Computed values

Formula; Symmetry; Case; Functional; Remark; Result; measured
CdLaYAl; No. 216; on the lattice of MgLaYAl; r2SCAN meta-GGA; -; "DOS near E_F (about ±0.2 eV) 0.709 states/eV per atom; average v_F 3.429 10⁵ m/s"; -
CuAl5; No. 47; -; EAM (force field); -; bulk modulus K 90 GPa; -
ordered Ti3In0.5Ga0.5N; No. 225; -; GGA-PBEsol; -; "polycrystalline transverse sound velocity 2.245 km/s; elastic-constant Debye temperature T_D 315.6 K"; -
Ta3Pt4Cu; Pmmm; -; GGA-PBEsol; -; E_f -0.51 eV atom⁻¹; -
barium orthosilicate; No. 70; on the lattice of Sr2SiO4; DD-r2SCANH; -; theoretical energy band gap 7.60 eV; -
Li3TaS3Te; R3m; -; LAK; doubtful; conduction-band effective mass 1.74 m0; -
ordered Cd0.8Hg0.2S0.6Te0.4; No. 160; +6.75% shear strain between [11-20] and [1-100]; GGA-PBEsol; -; "strain energy E_s 6.802 meV per atom; τ 1.195 GPa"; -
delafossite YCuO2; R-3m; -1% uniaxial strain along [11-20]; GGA-PBEsol; -; "lowest zone-center optical phonon frequency (negative if imaginary) 123.5 1/cm; direction-averaged optical dielectric constant 5.073; isotropically averaged refractive index n(λ → ∞) 2.252"; -
ordered Hf3Te0.5Se1.5; No. 38; +0.5% biaxial strain in the (001) plane; r2SCAN+D3(BJ); -; "longest Te–X distance (X = first-shell neighbor) 3.109 Å; strain perpendicular to the (001) plane -0.453 %"; -
Al2CO; I-42d; -; MACE-MPA-0 (machine-learned potential); -; bulk modulus K 155 GPa; -
TiNb2Si2; No. 127; -; DFT-LDA; -; DOS near E_F (about ±0.2 eV) 0.279 states/eV per atom; -
CaLu2Ru; P4/mmm; -; LAK; -; theoretical energy band gap 0.00 eV; -
In2O3; Pbcn; +3% biaxial strain in the (010) plane; PBE0-1/3; -; "theoretical E_g^dir 3.874 eV; strain energy E_s 20.37 meV per atom; average in-plane stress (σ_xx + σ_yy)/2 (tensile > 0) 8.597 GPa"; unstrained In2O3 (Ia-3): band gap 2.6 eV
HgMg3O4; P-4m2; -; AM05; -; conduction-band effective mass 0.28 m0; -
VNi5; No. 12; -; HSE06 hybrid DFT; -; bulk modulus K 228 GPa; -
LaZnIn2; No. 123; -; PET-OMat-S (machine-learned potential); -; "arithmetic mean of the Voigt and Reuss shear moduli 25.27 GPa; polycrystalline Young's modulus (Hill) 64.58 GPa; c11 72.18 GPa; c12 34.31 GPa; c13 35.22 GPa; c33 83.20 GPa"; -
ordered In0.4Ga0.2Al0.4N; No. 160; +2% uniaxial strain along [1-100]; r2SCAN meta-GGA; -; lowest zone-center optical phonon frequency (negative if imaginary) 62.03 1/cm; -
ordered Sn0.5Ge0.5; No. 186; -0.5% uniaxial strain along [0001]; PBEsol+SOC; -; DOS near E_F (about ±0.2 eV) 0.038 states/eV per atom; -
rhombohedral graphite (carbon); -; -3.6% biaxial strain in the (0001) plane; DFT-LDA; -; "strain energy E_s 100.5 meV per atom; average in-plane stress (σ_xx + σ_yy)/2 (tensile > 0) -56.67 GPa"; -
CdSn3O4; No. 38; +1% biaxial strain in the (001) plane; r2SCAN+rVV10; -; theoretical energy band gap 0.00 eV; -
ordered BaMgTe1.5Se0.5; No. 6; -; DFT-LDA; -; theoretical energy band gap 1.43 eV; -
CaMgAgY; F-43m; +1.2% uniaxial strain along [110]; r2SCAN meta-GGA; -; "DOS near E_F (about ±0.2 eV) 0.742 states/eV per atom; average v_F 4.513 10⁵ m/s; strain energy E_s 0.648 meV per atom; σ (uniaxial, tension positive) 0.653 GPa"; -
W2CuRuIr2Rh2; No. 21; -; DFT-LDA; -; DOS near E_F (about ±0.4 eV) 0.671 states/eV per atom; -
Cs2NaAsBr6; No. 225; on the lattice of Cs2NaInBr6; DFT-LDA; -; theoretical E_g^dir 2.573 eV; -
HgTlInSnI4; No. 8; -; GGA-PBEsol; doubtful; "direction-averaged optical dielectric constant 9.380; isotropically averaged refractive index n(λ → ∞) 3.063"; -
Hf2TiGeC4; No. 156; on the lattice of Hf2TiSiC4; HSE06 hybrid DFT; -; theoretical E_g^dir 1.857 eV; -
ZrNbMoP3; No. 146; -; PET-MAD-S 1.6 (machine-learned potential); without LO-TO splitting; maximum zone-center phonon frequency (no LO-TO splitting) 371 1/cm; -
NbVF6; No. 139; +1.5% biaxial strain in the (001) plane; HSE06 hybrid DFT; doubtful; theoretical energy band gap 2.23 eV; -
Ag2WTe4; No. 121; -; r2SCAN+rVV10; -; "crystallographic density D_x 6.926 g/cc; ⟨d_NN⟩ 2.631 Å; length of lattice vector a 6.128 Å; c-axis lattice parameter 11.62 Å; Te-site bond length averaged over the 3 nearest neighbours 2.686 Å"; -
MoRu2Si; P4/mmm; -; r2SCAN meta-GGA; -; "DOS near E_F (about ±0.2 eV) 0.542 states/eV per atom; average v_F 5.525 10⁵ m/s; arithmetic mean of the Voigt and Reuss shear moduli 149.7 GPa; polycrystalline Young's modulus (Hill) 384.1 GPa; c11 532.5 GPa; c12 134.1 GPa"; -
TiGeTe4; No. 18; -; DFT-LDA; -; average volume per atom 27.2 Å^3/atom; -
M-fergusonite lutetium niobate; -; +2% biaxial strain in the (001) plane; HSE06 hybrid DFT; -; average volume per atom 12.1 Å^3/atom; -